Computed values

crystal; symmetry; system; method; remark; result
Ti3Cu; No. 123; neutral Cu on the Ti site (next to 4 Cu and 8 Ti), 32-atom supercell; HSE12s; doubtful: the average over energy may be far from the value at the Fermi level itself, and can even change the other way; near-Fermi-level density of states (DOS, window half-width ≈ 0.4 eV) 0.731 states/eV per atom
Ga3AlN3As; No. 6; -; DFT-r2SCAN; -; "calculated density 5.402 g/cm³; mean distance to the closest neighbouring atom 2.007 Å; length of lattice vector a 5.522 Å; b-axis lattice constant 3.362 Å; length of lattice vector c 5.847 Å; angle β between the conventional lattice vectors a and c 90.36 deg"